| Formula | Case | Functional | Remark | Result |
|---|---|---|---|---|
| gas-phase reaction [Ga(OMe)]2 → 2 Ga(OMe) | - | CCSD(T)//PBE0-D3(BJ) | not checked against measurements | Δ_dissH(298 K) 126.7 kJ/mol |
| gas-phase reaction [Sr(OiPr)2]2 → 2 Sr(OiPr)2 | - | r²SCAN-D4//PBE0-D3(BJ) | not checked against measurements | Δ_dissH(298 K) 253.0 kJ/mol |
| gas-phase reaction [GaMe2Br]2 → 2 GaMe2Br | - | PBE0-D3(BJ) | - | Δ_dissH(298 K) 102.3 kJ/mol; reaction entropy at 298 K and 1 bar 186 J/(mol K) |
| gas-phase reaction [ZnMe(SMe)]2 → 2 ZnMe(SMe) | - | ωB97M(2)//PBE0-D3(BJ) | not checked against measurements | Δ_dissH(298 K) 103.7 kJ/mol |
| gas-phase reaction [Ag(iPr-amd)]2 → 2 Ag(iPr-amd) | iPr-amd: N,N'-diisopropylacetamidinato | r²SCAN-D4//PBE0-D3(BJ) | not checked against measurements | Δ_dissH(298 K) 333.8 kJ/mol |
| gas-phase reaction [GaMe2(SMe)]2 → 2 GaMe2(SMe) | - | ωB97M(2)//PBE0-D3(BJ) | not checked against measurements | Δ_dissH(298 K) 140.9 kJ/mol |
| gas-phase reaction [BH2(NEtMe)]2 → 2 BH2(NEtMe) | - | CCSD(T)//PBE0-D3(BJ) | not checked against measurements | Δ_dissH(298 K) 84.8 kJ/mol |
| gas-phase reaction Al2Cl6 → 2 AlCl3 | - | r²SCAN+rVV10//PBE0-D3(BJ) | not checked against measurements | enthalpy change of dissociation at 298 K 133.7 kJ/mol |
| gas-phase reaction [LaI3]2 → 2 LaI3 | - | ωB97M-V//PBE0-D3(BJ) in PySCF | not checked against measurements | Δ_dissH(298 K) 207.6 kJ/mol |
| gas-phase reaction Ni2Cl4 → 2 NiCl2 | - | ωB97M(2)//PBE0-D3(BJ) | not checked against measurements; a ground state's spin is unsure | enthalpy change of dissociation at 298 K 130.5 kJ/mol |
| gas-phase reaction [Ti(OEt)4]2 → 2 Ti(OEt)4 | - | ωB97M(2)//PBE0-D3(BJ) | not checked against measurements | Δ_dissH(298 K) 127.7 kJ/mol |
| the gas-phase reaction [Sc(SiMe3)3]2 → 2 Sc(SiMe3)3 | - | ωB97M-V//PBE0-D3(BJ) | not checked against measurements | Δ_dissH(298 K) 347.1 kJ/mol; ΔrG (298 K, 1 bar) 257 kJ/mol; ΔrG (500 K, 1 bar) 204 kJ/mol; ΔrG (700 K, 1 bar) 154 kJ/mol |
| the gas-phase reaction Ta2Br10 → 2 TaBr5 | - | rev-vdW-DF2//PBE0-D3(BJ) | not checked against measurements | enthalpy change of dissociation at 298 K 43.1 kJ/mol |
| gas-phase reaction [Sn(OH)2]2 → 2 Sn(OH)2 | - | ωB97M-V//PBE0-D3(BJ) | not checked against measurements | Δ_dissH(298 K) 157.1 kJ/mol; ΔrG (298 K, 1 bar) 105 kJ/mol; ΔrG (500 K, 1 bar) 69 kJ/mol; ΔrG (700 K, 1 bar) 33 kJ/mol |
| gas-phase reaction [GaMe2(OiPr)]2 → 2 GaMe2(OiPr) | - | r²SCAN-D4//PBE0-D3(BJ) | not checked against measurements | Δ_dissH(298 K) 191.6 kJ/mol |
| the gas-phase reaction [Re(CO)5]2 → 2 Re(CO)5 | - | CCSD(T)//PBE0-D3(BJ) | not checked against measurements; the dimer is a loose pair | Δ_dissH(298 K) 258.2 kJ/mol |
| gas-phase reaction [Mo(OMe)4]2 → 2 Mo(OMe)4 | - | ωB97M(2)//PBE0-D3(BJ) | not checked against measurements; a ground state's spin is unsure | Δ_dissH(298 K) 172.8 kJ/mol |
| gas-phase reaction [InBr3]2 → 2 InBr3 | - | ωB97M(2)//PBE0-D3(BJ) | - | Δ_dissH(298 K) 114.1 kJ/mol |
| gas-phase reaction [Sn(OtBu)2]2 → 2 Sn(OtBu)2 | - | ωB97M-V//PBE0-D3(BJ) | not checked against measurements | Δ_dissH(298 K) 176.7 kJ/mol; ΔrG (298 K, 1 bar) 111 kJ/mol; ΔrG (500 K, 1 bar) 65 kJ/mol; ΔrG (700 K, 1 bar) 19 kJ/mol |
| gas-phase reaction [ZnHCl]2 → 2 ZnHCl | - | PBE0-D3(BJ) | not checked against measurements | Δ_dissH(298 K) 75.9 kJ/mol; reaction entropy at 298 K and 1 bar 131 J/(mol K) |
| gas-phase reaction [AlH2(NMe2)]2 → 2 AlH2(NMe2) | - | ωB97M-V//PBE0-D3(BJ) | not checked against measurements | Δ_dissH(298 K) 228.9 kJ/mol; ΔrG (298 K, 1 bar) 172 kJ/mol; ΔrG (500 K, 1 bar) 132 kJ/mol; ΔrG (700 K, 1 bar) 94 kJ/mol |
| gas-phase reaction [InCl2(SH)]2 → 2 InCl2(SH) | - | ωB97M-V//PBE0-D3(BJ) | not checked against measurements | Δ_dissH(298 K) 140.0 kJ/mol; ΔrG (298 K, 1 bar) 80 kJ/mol; ΔrG (500 K, 1 bar) 36 kJ/mol; ΔrG (700 K, 1 bar) -8 kJ/mol |
| the gas-phase reaction [HfH4]2 → 2 HfH4 | - | ωB97M-V//PBE0-D3(BJ) | not checked against measurements | Δ_dissH(298 K) 153.2 kJ/mol; ΔrG (298 K, 1 bar) 115 kJ/mol; ΔrG (500 K, 1 bar) 89 kJ/mol; ΔrG (700 K, 1 bar) 64 kJ/mol |
| the gas-phase reaction [InMe2Cl]2 → 2 InMe2Cl | - | ωB97M(2)//PBE0-D3(BJ) | - | Δ_dissH(298 K) 136.1 kJ/mol |